{"formula": "α-quartz SiO2", "sg": "P3221", "case": "interstitial Li, charge 0, spin 1/2, about C1 symmetry, nucleus: O with 2 Si at 1.60 to 1.65 Å, 1.65 Å from the atom with the most spin", "xc": "r2SCAN on HSE06 geometries", "remark": "this charge is never the stable one; its structure isn't quite that of the measured centre; in a test radical the isotropic part was over 25% off the all-electron value", "isotropic ¹⁷O hyperfine coupling a [MHz]": -73.3, "axial ¹⁷O hyperfine coupling b (A∥ = a + 2b) [MHz]": -3.31}
{"formula": "o-hafnium oxide", "sg": "Pca2₁", "case": "point defect Zr_Hf, minimum-energy configuration at every charge state", "xc": "DFT-HSE06", "remark": "the supercell may bias an open shell's anisotropy; not checked against measurements", "slope of the formation energy with tensile biaxial strain in the (001) plane (charge -1, Fermi level at the valence band top) [meV/%]": -58, "slope of the formation energy with tensile strain under uniaxial stress along [100] (charge -1, Fermi level at the valence band top) [meV/%]": 14}
{"formula": "silicon (Si)", "case": "B_Si–Se_Si, charge +1, C3v symmetry, local vibrational mode: the only one, 2-fold degenerate", "xc": "RPBE at r2SCAN's lattice", "harmonic wavenumber (64-site cell) [cm-1]": 650}
{"formula": "reduced-density amorphous InGaZnO₄ (ρ = 5.53 g cm⁻³)", "case": "Zn atom (bonded to 4 O; 3.34 Å from the defect) at interstitial H (charge -1; as H on metal; nearest metals In at 1.9 Å, In at 2.0 Å, Zn at 2.2 Å, Ga at 3.2 Å and Zn at 3.3 Å)", "xc": "HSE06 on r2SCAN geometries", "remark": "such values missed their lab check; a learned potential made the glass; usually not the lowest form at this charge", "quadrupole coupling C_Q of ⁶⁷Zn [MHz]": 42.4}
{"formula": "β-phase Si₃N₄(0001) with 6.0 NH₂ and 6.0 NH per square nanometre and GeH₄ adsorbed on it", "case": "molecular adsorbate, areal density 0.67 nm⁻²", "xc": "rev-vdW-DF2//r2SCAN+rVV10", "remark": "not checked against measurements", "adsorption energy (negative if bound) [eV]": -0.18}
{"formula": "Ru(0001), with a quarter layer of O in hcp hollows (2×2)", "case": "surface Ru atom (bonded to 2 O and 9 Ru, and to Ti of the adsorbate; 1.3 Å below the adsorbate-free surface's top heavy atom) beside the adsorbed product of the step TiCl4 → TiCl3* + Cl*, coverage 0.99 per nm²", "xc": "r2SCAN on r2SCAN+rVV10 geometries", "remark": "the product may have lower forms", "Bader charge of Ru (ground state) [e]": 0.24, "Bader charge of Ru (with the core hole, counting its charge) [e]": -0.07}
{"formula": "gas-phase reaction Zr(iBu)(NMe2)3 → Zr(NMe2)3 + iBu", "xc": "a collision-limit estimate on PBE0-D3(BJ)", "remark": "not checked against measurements", "log10 of an upper bound on the high-pressure rate constant in s⁻¹ (200 °C)": -10.9, "log10 of an upper bound on the high-pressure rate constant in s⁻¹ (300 °C)": -5.4, "log10 of an upper bound on the high-pressure rate constant in s⁻¹ (400 °C)": -1.6}
{"formula": "the asymmetric 52.2° grain boundary (3 -4 0)/(2 -11 10) (Σ75) in bcc Mo", "xc": "DFT-PBEsol", "remark": "not checked against measurements", "grain boundary energy [J/m²]": 1.98}
{"formula": "gaseous Mo(NH2)4", "case": "name: tetraamidomolybdenum", "xc": "ωB97X-D3(BJ)", "zero-point energy [eV]": 2.805}
{"formula": "decomposition of *CCHCHCHC to *CHCHCHC and *C over CsCl-type RuSi(110) with mixed Ru/Si termination", "xc": "r2SCAN+rVV10//rev-vdW-DF2", "remark": "the same calculation in rev-vdW-DF2 missed its lab check", "activation barrier from the adsorbed reactant [eV]": 1.72}
{"formula": "bilayer of α-In2Se3-type Ga2Se3 (fourfold side down) on α-In2Se3-type Ga2Se3 (fourfold side up) in AcBbA AcCbA stacking", "case": "site letters run upward through the stack, cations lowercase and anions uppercase", "xc": "HSE06-D3(BJ) on r2SCAN+rVV10 geometries", "remark": "not checked against measurements; sensitive to the layer spacing, which this method didn't relax", "energy relative to AcBbA BaAcB stacking [meV per unit cell]": 111.27}
{"formula": "α-alumina", "case": "point defect Hf_Al, defect charge of +1", "xc": "DFT-r2SCAN", "remark": "such values missed their lab check, which had only other elements", "initial-state Al 2p binding-energy shift from the perfect crystal (one atom 2.8 Å from the defect's centre) [eV]": 0.55, "initial-state Al 2p binding-energy shift from the perfect crystal (mean over 3 atoms 2.9 Å from the defect's centre) [eV]": 0.52, "initial-state Al 2p binding-energy shift from the perfect crystal (mean over 2 atoms 3.3 Å from the defect's centre) [eV]": 0.38}
{"formula": "Al interstitial in a-MgAl₂O₄", "case": "EF = E_CBM − Eg/2", "xc": "DFT-r2SCAN", "remark": "not checked against measurements; a learned potential made the glass", "most stable charge state [e]": 3}
{"formula": "Cu on the Mo site at the coincidence interface between tetragonal MoSi₂(110) and Ti-terminated TiN(111)", "case": "1 solute per 0.71 nm², 4:9 surface unit cell match, twist angle 0.1°, TiN strain 0.9% and 0.6%", "xc": "DFT-PBEsol", "remark": "not checked against measurements; an idealized interface, with no sites tried inside the TiN", "segregation energy from a substitutional site in bulk MoSi2 (negative if bound) (most stable site) [eV]": -2.18}
{"formula": "Cl impurity at the Σ5 (310)[001] symmetric tilt grain boundary in face-centered cubic Ir", "case": "areal solute density 1/0.94 nm⁻²", "xc": "DFT-PBEsol", "remark": "only its sign in r2SCAN was checked against measurements", "Rice-Wang change in the work of separation per solute atom (negative if embrittling) (solute at its most stable site on either fracture surface) [eV]": -4.71}
{"formula": "the gas-phase reaction SbCl2(NEt2) → SbCl2 + NEt2", "xc": "a collision-limit estimate on ωB97M-V//PBE0-D3(BJ)", "remark": "not checked against measurements", "log10 of an upper bound on the high-pressure rate constant in s⁻¹ (200 °C)": -6.0, "log10 of an upper bound on the high-pressure rate constant in s⁻¹ (300 °C)": -1.6, "log10 of an upper bound on the high-pressure rate constant in s⁻¹ (400 °C)": 1.5}
{"formula": "the aqueous equilibrium [B(OH)3] + C3H4O4 ⇌ [B(C3H3O4)(OH)2(H2O)]", "case": "ligand, in any protonation state: malonate", "xc": "ωB97M-V/SMD//B3LYP-D4 with no outer waters", "remark": "not checked against measurements, and ωB97M-V/SMD's mean absolute error on binding constants is 8.1 log units", "log10 of the equilibrium constant at 25 °C": -8.6, "standard Gibbs energy of reaction at 25 °C [kJ/mol]": 49.2}
{"formula": "gas-phase reaction W(NtBu)2(OtBu)2 → W(NtBu)2(OtBu) + OtBu", "xc": "r2SCAN-D4//PBE0-D3(BJ)", "remark": "not checked against measurements", "bond dissociation enthalpy at 298 K [kJ/mol]": 423.6}